Ti2GeSi3 in Pmmn, dilute Sb solute by r²SCAN (remark: it replaces Si; with a chemical potential of -0.05 eV for the replaced atom) -> enthalpy of dissolution of the solute from its elemental form 1.39 eV
Cu₂HfTe₂Se in C2/m, No. 12, F substitutional on Se, at the allowed chemical potentials that minimize its formation energy by r²SCAN with HSE06 band edges -> defect formation energy at the valence band maximum (q = +1) 1.71 eV, defect formation energy at the valence band maximum (q = 0) 2.51 eV, defect formation energy at the valence band maximum (q = -1) 3.09 eV, defect formation energy at the valence band maximum (q = -2) 4.45 eV
Ca4IrO6 in R-3c, Ca migration by the interstitial mechanism, path: the easiest that leads in all three directions by r²SCAN on a learned potential's paths -> 3D migration barrier 0.62 eV
MgZnSnF₆ in P312, No. 149, (10-10) face, a half layer of SnF₂ termination above Mg and, on the other side, a half layer of SnF₂ termination above Zn by r²SCAN -> mean specific surface energy 0.47 J/m2, mean direction-averaged surface stress (tensile positive) 0.2 N/m
low-temperature monoclinic bismuth phosphate, N substitutional on O, Wyckoff 4e, x = 0.35, y = 0.6, z = 0.04 by r²SCAN with HSE06 band edges -> charge-state transition level (3+/2+) referenced to the VBM 0.82 eV, charge-state transition level (3+/2+) under the CBM 4.51 eV, charge-state transition level (2+/1+) referenced to the VBM 1.31 eV, charge-state transition level (2+/1+) under the CBM 4.02 eV, charge-state transition level (1+/0) referenced to the VBM 1.51 eV, charge-state transition level (1+/0) under the CBM 3.81 eV
MgGa4O7 in C2/c, Mg vacancy by HSE (remark: further charges may be stable) -> charge-state transition level (2+/1+) referenced to the VBM 1.33 eV, charge-state transition level (2+/1+) under the CBM 3.17 eV, charge-state transition level (1+/1−) referenced to the VBM 1.67 eV, charge-state transition level (1+/1−) under the CBM 2.83 eV, charge-state transition level (1−/2−) referenced to the VBM 1.80 eV, charge-state transition level (1−/2−) under the CBM 2.70 eV
Ba₂MgC₆O₆N₆ in R-3, No. 148, (0001) face, Ba termination above C₃O₃N₃, from the bulk band edges by HSE -> E_vac − E_VBM 6.10 eV
BiGaIr₂S₆ in P2₁/m, No. 11, Mg substitutional on Ga, at the allowed chemical potentials that minimize its formation energy by r²SCAN with HSE06 band edges -> formation energy with the Fermi level at midgap 0.63 eV
BaBi₆O₄(PO₄)₄ in P-1, No. 2, (010) face, a half layer of O termination above a half layer of O, P, a half layer of O and O, from the bulk band edges by HSE -> electron affinity (EA) 4.59 eV
1T-hafnium disulfide, Mo substitutional on Hf by r²SCAN+rVV10 with HSE06 band edges (remark: further charges may be stable) -> charge-state transition level (2+/1+) referenced to the VBM 0.27 eV, charge-state transition level (2+/1+) under the CBM 1.59 eV, charge-state transition level (1+/0) referenced to the VBM 0.45 eV, charge-state transition level (1+/0) under the CBM 1.41 eV, charge-state transition level (0/1−) referenced to the VBM 1.29 eV, charge-state transition level (0/1−) under the CBM 0.57 eV
Mg3WN4 in Pmn21, Li on Mg's site, site 2a at 0 0.16 0, in the growth that favours it most by r²SCAN with HSE06 band edges (remark: further charges may be stable) -> defect formation energy at the valence band maximum (q = 0) 2.49 eV, defect formation energy at the valence band maximum (q = -1) 3.39 eV
BN in F-43m, O on N's site next to a vacancy of N by HSE (remark: O_N–v_N can rearrange into a lower defect; at or just beyond a band edge in HSE06) -> charge-state transition level (3+/2+) referenced to the VBM -0.03 eV, charge-state transition level (3+/2+) under the CBM 5.82 eV
4H-silicon carbide, Ni in an interstitial position, at the allowed chemical potentials that minimize its formation energy by r²SCAN with HSE06 band edges (remark: further charges may be stable) -> formation energy with the Fermi level at midgap 4.29 eV
Sr₄Zr₃TiO₁₂ in P-1, No. 2, Ti vacancy by HSE -> charge-state transition level (0/4−) referenced to the VBM 1.66 eV, charge-state transition level (0/4−) under the CBM 2.58 eV
C₁₆H₆O₈Pb₂ in C2/m, No. 12, F substitutional on O, Wyckoff 8j, x = 0.2, y = 0.19, z = 0.79 by r²SCAN+rVV10 with HSE06 band edges -> zero-phonon energy for hole capture at a centre of charge 0 2.29 eV, reorganisation energy λ for hole capture by a centre of charge 0 0.50 eV, average phonon energy ⟨ħω⟩ for hole trapping at a defect of charge 0 122 meV, classical hole capture barrier (q = 0) 1.58 eV, free-to-bound emission peak (radiative hole capture, initial q = 0) 1.79 eV, 300 K emission peak width (FWHM) for capture of a VBM hole by the 0 charge state 0.59 eV
ZnBeSe₂ in I-42d, No. 122, vanadium substitutional on Zn, at the allowed chemical potentials that minimize its formation energy by r²SCAN with HSE06 band edges -> defect formation energy at the valence band maximum (q = +2) 0.12 eV, defect formation energy at the valence band maximum (q = +1) -0.20 eV, defect formation energy at the valence band maximum (q = 0) 1.26 eV, defect formation energy at the valence band maximum (q = -1) 4.44 eV, defect formation energy at the valence band maximum (q = -2) 7.99 eV, defect formation energy at the valence band maximum (q = -3) 12.25 eV
Ba₃Gd₄O₉ in R32, No. 155, (10-11) face, O termination above BaO by r²SCAN -> outward displacement of the outermost O atoms relative to the slab centre -0.43 Å
HZO in Pc, No. 7, Ga substitutional on Hf neighboring a La substitutional on Zr, chemically ordered alloy by HSE -> pairing energy (Fermi energy at mid-gap, positive if bound) 0.06 eV
AgZnVO₄ in I-4, No. 82, Zn on the vanadium site by r²SCAN with HSE06 band edges (remark: further charges may be stable) -> charge-state transition level (0/1−) referenced to the VBM 1.66 eV, charge-state transition level (0/1−) under the CBM 2.10 eV, charge-state transition level (1−/2−) referenced to the VBM 2.29 eV, charge-state transition level (1−/2−) under the CBM 1.47 eV, charge-state transition level (2−/3−) referenced to the VBM 3.20 eV, charge-state transition level (2−/3−) under the CBM 0.57 eV
diamond cubic silicon, substitutional B impurity neighboring a substitutional C impurity by HSE -> total magnetisation (charge state -1) 0 μ_B
Ta₉VO₂₅ in I-4, No. 82, O vacancy, Wyckoff site 8g, x = 0.18, y = 0.78, z = 0.01 by r²SCAN with HSE06 band edges (remark: further charges may be stable) -> N_unpaired (q = +2) 0.00, N_unpaired (q = +1) 1
sapphire (alumina), Ca substitutional on Al neighboring a Mg substitutional on Al by HSE (remark: the host may rearrange around Ca_Al–Mg_Al(+1)) -> total magnetisation (charge state +1) 1 μ_B
tetragonal tin monoxide, Fe diffusing interstitially, singly positive, unpaired electrons: 3 by RPA+ on r²SCAN's orbitals (remark: this method missed its lab check) -> migration barrier in the (0 0 1) plane 0.47 eV
NdGa₂ in P6/mmm, No. 191, (0001) face, Nd termination above 2 Ga and, on the other side, 2 Ga termination above Nd by r²SCAN -> mean specific surface energy 1.55 J/m2, mean direction-averaged surface stress (tensile positive) -0.7 N/m
CoV2Se4 in C2/m, (40-1) surface, ending in Co0.5Se0.5 (out of CoSe2) over half a plane of V, half a plane of Se, half a plane of Se, half a plane of V, Co0.5Se1.5 (out of CoSe2) and V, from the bulk band edges by HSE -> electron affinity (EA) 4.07 eV
Li2EuGeS4 in I-42m, (110) surface, ending in half a plane of Li over S, from the bulk band edges by HSE -> electron affinity (EA) 2.74 eV
Y₃InO₆ in R-3, No. 148, (14-50) face, O termination above YO by r²SCAN -> surface formation energy 1.58 J/m2
CdZn₄Te₄S in Imm2, No. 44, Li substitutional on Zn, Wyckoff position 4d (0, 0.41, 0.05), growth conditions most favorable for the defect by r²SCAN+rVV10 with HSE06 band edges -> formation energy with the Fermi level at midgap -0.03 eV
Zn₄P₆N₁₂S in I-43m, No. 217, Al substitutional on Zn by r²SCAN with HSE06 band edges -> N_unpaired (q = +1) 0.00, N_unpaired (q = 0) 1, N_unpaired (q = -1) 0.00
Nb₉VO₂₅ in I-4, No. 82, (120) face, O termination above O, O and O by r²SCAN -> surface formation energy 1.11 J/m2
lead tellurite in P4₁, No. 76, vanadium substitutional on Te by HSE (remark: further charges may be stable) -> charge-state transition level (1+/0) referenced to the VBM 2.90 eV, charge-state transition level (1+/0) under the CBM 0.93 eV, charge-state transition level (0/1−) referenced to the VBM 3.38 eV, charge-state transition level (0/1−) under the CBM 0.44 eV
PbUO4 in Pbcm, U on Pb's site by r²SCAN with HSE06 band edges (remark: further charges may be stable) -> charge-state transition level (4+/3+) referenced to the VBM 0.78 eV, charge-state transition level (4+/3+) under the CBM 2.35 eV, charge-state transition level (3+/2+) referenced to the VBM 1.55 eV, charge-state transition level (3+/2+) under the CBM 1.59 eV, charge-state transition level (2+/1+) referenced to the VBM 1.77 eV, charge-state transition level (2+/1+) under the CBM 1.37 eV